First-principles data

Formula, Symmetry, Case, Method, Work function Φ [eV]
Rb3O (rubidium oxide), P6_3/mcm, (10-10) surface, r²SCAN+rVV10, 1.96
Rh3Ga3Ge4 (rhodium gallium germanide), Im-3m, (211) surface, r²SCAN, 4.48
Pt-Sn-Bi compound Pt2SnBi, P-6m2, (11-20) surface, r²SCAN, 4.54
Ta-Nb compound Ta5Nb2, P6/mmm, (20-21) surface, r²SCAN, 4.07